Computed values

Task: estimate the r²SCAN result for the Fe-Ir-Pt compound Fe3IrPt6 (P21/m, No. 11).
Answer: site-projected magnetic moment of Ir 0.72 μB

Task: estimate the r²SCAN result for Gd2CBr (P63/mmc, No. 194).
Answer: site-projected magnetic moment of Gd 7.05 μB and site-projected magnetic moment of C -0.22 μB